Calculated properties

With r2SCAN meta-GGA, we obtain for CSc2Sn2Y2 [I4/mmm, No. 139] a heat of formation of -1.00 eV/atom.
Calculations on the point defect Cd_Pd in Cu2Hf2Pd [P4/mbm, No. 127] (on 1 of 6 sublattice sites) with optB86b-vdW yield a density of states N(E) averaged over approximately E_F ± 0.4 eV of 0.806 states/eV per atom.
With MACE-MPA-0 (machine-learned potential), we obtain for the point defect Al_i^{0} in Al3In5Sb8 [Cm, No. 8] (48-atom host supercell, chemical potentials taken from the elemental phases) a formation energy of 1.49 eV.
With HSE06 hybrid DFT, we obtain for Ba3SSe2 [P-3m1, No. 164] a computed widest band gap in the vicinity of the Fermi level of 2.914 eV and a computed energy separation between the highest filled and lowest empty states of 2.914 eV.
With WC, we obtain for BaZn2GeSi [I4mm] a density of states N(E) averaged over approximately E_F ± 0.4 eV of 0.192 states/eV per atom.
With r2SCAN meta-GGA, we obtain for Mo substituting for As in BaMg2As2O8 [R-3] (1 in 8) (remark: doubtful: differences from other cells or methods may come from unequal k-meshes, smearings or other settings) a largest on-site spin moment of 0.510 μB.
With DFT (PBEsol), we obtain for V2MoRu3 [P4/mmm] (remark: without LO-TO splitting) a highest optical phonon frequency at Γ of 272 cm⁻¹.
Calculations on Mn5Nb4Ta(101) [P4/mmm, No. 123] (film 5.9 angstroms in thickness) with r2SCAN meta-GGA yield a surface energy γ of 3.43 J/m^2.
Calculations on HoMn2Si2 [I4/mmm, No. 139] with DFT-LDA yield a density of states N(E) averaged over approximately E_F ± 0.2 eV of 3.503 states/eV per atom, a near-E_F spin polarization of -58.31 % and a largest on-site spin moment of 3.641 μB.
Calculations on Cd2S5Te3Zn6 [P3m1, No. 156] with r2SCAN meta-GGA yield a computed energy separation between the highest filled and lowest empty states of 0.153 eV.
Calculations on the point defect V_Rb^{0} in BiK2Rb [Fm-3m, No. 225] (supercell size: 32 atoms) with DD-r2SCANH yield a computed widest band gap in the vicinity of the Fermi level of 0.730 eV, a M_tot per cell of 1 μB and a largest on-site spin moment of 0.085 μB.
With DFT (PBEsol), we obtain for Hf3In5 [Cmmm] a heat of formation of -0.18 eV/atom.
Calculations on Mn substituting for Fe (next to 3 Fe and 5 Si) in Fe11Si5 [Pm-3m] (1 in 22) with HSE06 hybrid DFT yield a density of states N(E) averaged over approximately E_F ± 0.4 eV of 0.368 states/eV per atom, a near-E_F spin polarization of -31.73 %, a M_tot per cell of 50.9 μB and a largest on-site spin moment of 3.173 μB.
With PET-MAD-S 1.6 (machine-learned potential), we obtain for the point defect Cd_Ge (site 1 of 2) in ST12 Ge (on 1 of 48 sublattice sites) a substitution energy of 1.01 eV.
Calculations on Al5Co4V [P4/mmm, No. 123] with PBEsol+DMFT yield a largest paramagnetic-state d-shell local moment at long times of 0.273 μB, a highest instantaneous on-site magnetic moment of the d electrons of 1.871 μB and a quasiparticle mass enhancement factor m*/m_b of 1.363.
With RS-DDH, we obtain for Pt substituting for Ta in M-type LuTaO4 [C2/c] (1 in 4) a computed widest band gap in the vicinity of the Fermi level of 1.869 eV, a computed energy separation between the highest filled and lowest empty states of 1.844 eV, a M_tot per cell of 1 μB and a largest on-site spin moment of 0.417 μB.
With GW (G0W0@r2SCAN), we obtain for C2Mg(100) [P42/mnm, No. 136] (film 11.8 angstroms in thickness) a computed energy gap of 4.61 eV.
With r2SCAN meta-GGA, we obtain for the point defect H_i^{0} in GeS2-II (supercell size: 30 atoms) a M_tot per cell of 1 μB and a largest on-site spin moment of 0.106 μB.
With HSE06 hybrid DFT, we obtain for Ba2Pd6GaAs [R-3m] (remark: doubtful: it includes the strain energy of another functional's geometry) a heat of formation of -0.85 eV/atom.
Calculations on TaTi4Tl3 [Cmmm, No. 65] with DFT (PBEsol) (remark: doubtful: the cell and its end members may not have kept one structure) yield a mixing energy relative to Ti5Tl3 and Ta5Tl3 in the Cmmm structure of -87.03 meV atom⁻¹.
With rVV10, we obtain for Hf2Se7TeTi2 [Pm, No. 6] a heat of formation of -1.10 eV/atom.
Calculations on a neutral Cl vacancy in Hg3As2Cl2 [P-1] (35-atom cell, from the pure elements) with HSE06+D3(BJ) (remark: doubtful: it includes the strain energy of another functional's geometry) yield a formation energy of 2.91 eV.
Calculations on Zr substituting for Sb in Cu3SbSe4 [I-42m] (1 in 4) with r2SCAN meta-GGA yield a cell length a of 5.653 angstrom, a lattice parameter c of 11.29 angstrom, an average of the 4 shortest interatomic distances from the doping site of 2.561 angstrom and a ΔV_atom/V_atom of -0.355 %.
With r2SCAN meta-GGA, we obtain for the (101) surface of Ta5Pd [P4/mmm] (12.4 Å film) an avg. NN distance r_NN of 2.737 angstrom, a z_max − z_min of the slab's atomic positions of 11.04 angstrom and a minimum interatomic distance of 2.617 angstrom.
With r2SCAN+rVV10, we obtain for the point defect H_i^{0} in Pt4S4Se3Te [P3m1, No. 156] (36-atom host supercell, chemical potentials taken from the elemental phases) a formation energy of 0.48 eV.
With HSE06 hybrid DFT, we obtain for Co3FeSc2(10-10) [P63/mmc, No. 194] (film 12.6 angstroms in thickness) (remark: doubtful) a work function φ of 3.27 eV.
With DFT-LDA, we obtain for Y2ZnAl [Amm2] a density of states N(E) averaged over approximately E_F ± 0.4 eV of 1.046 states/eV per atom.
Calculations on the (001) surface of HfSeTe [F-43m] (10.9 Å film) with r2SCAN meta-GGA yield a surface energy γ of 0.41 J/m^2.
Calculations on the point defect V_Ba^{0} (3-fold site) in Ba2Mg2OSb2 [P63/mmc, No. 194] (supercell size: 42 atoms) with TASK (remark: doubtful: the moment doesn't fit the electron count, so bands are partly filled on this k-mesh) yield a M_tot per cell of 0.903 μB and a largest on-site spin moment of 0.049 μB.
With DFT (PBEsol), we obtain for the point defect Co_Fe in FeS4Sc2 [I41/amd, No. 141] (on 1 of 4 sublattice sites) a cell length a of 7.294 angstrom, a lattice parameter c of 10.31 angstrom, an average of the 4 shortest interatomic distances from the doping site of 2.256 angstrom and a ΔV_atom/V_atom of -0.515 %.
With HSE06 hybrid DFT, we obtain for the (010) surface of MgZnS2 [Pmc21] (6.8 Å film) a surface energy γ of 0.55 J/m^2.
With PET-OMAD-S (machine-learned potential), we obtain for Au2CuMg3Y3 [P-62m, No. 189] a second-order elastic constant C44 of 38.52 GPa, a Poisson's ratio (Voigt–Reuss–Hill average) of 0.339, a v_L (polycrystal) of 3.830 km/s, a speed of sound (shear waves, polycrystal) of 1.891 km/s and a θ_D from elastic constants of 227.1 K.